Computed values

| crystal | space group | system | theory | remark | electron effective mass [m_e] | observed |
|---|---|---|---|---|---|---|
| hexagonal At2 Pb1 | P63mc, No. 186 | - | GAM | - | 0.21 | - |
| tetragonal O6 Pb2 Sc1 Ta1 | P4/mmm, No. 123 | - | r2SCAN meta-GGA | doubtful | 0.47 | - |
| monoclinic Bi2 Se3 | P21/m, No. 11 | - | DFT-LDA | - | 0.17 | Bi2 Se3 (R-3m): electron mass = 0.155 m_e |
| monoclinic Be1 Cu1 Ga1 Se3 | Cc, No. 9 | +1% (001) biaxial strain, out-of-plane dimension fixed | GLLB-SC | - | 0.15 | - |
| Se3Te2 | Cc | +2.4% biaxial strain in the (001) plane | rev-vdW-DF2 | - | 0.41 | - |
| zinc-blende CdS | F-43m | +1% uniaxial strain along [110] | mBJ | - | 0.25 | unstrained CdS (phase not stated): electron mass = 0.21 m_e (weighted average over directions) |
| hexagonal CHCl3 | P63, No. 173 | pressure: 8 GPa | HSE06+D3 | - | 0.98 | - |
| La5AgS8 | I-4 | +0.8% biaxial strain in the (100) plane | r2SCAN meta-GGA | - | 0.84 | - |
| monoclinic C2H12Ga2N2 | P21/c, No. 14 | - | r2SCAN+D3(BJ) | doubtful | 1.13 | - |
| triclinic C10H6Se2 | P-1, No. 2 | with the lattice vectors of C10H6S2 | HSE06+D3 | - | 1.33 | - |
| monoclinic C10H12N2 | P21/c, No. 14 | - | r2SCAN+D3(BJ) | - | 1.44 | - |
| anti-Ruddlesden–Popper Ca4Bi2O | - | [001], [100] shear strain component = +1.2% | vdW-DF-C09 | - | 0.19 | - |
| 1:2 ordered perovskite Ba3MgTa2O9 | - | pressure: 3 GPa | r2SCAN meta-GGA | - | 0.72 | - |
| tetragonal Pb4 S1 Se2 Te1 | I-42m, No. 121 | - | DFT (PBEsol) | - | 0.49 | - |
| monoclinic Ba1 Cl1 I1 | C2/m, No. 12 | - | r2SCAN+rVV10 | - | 0.97 | - |
| monoclinic C8H10N2 | P21/c, No. 14 | - | TASK | doubtful: the result may have an error that comes from the set-up or the analysis | 1.85 | - |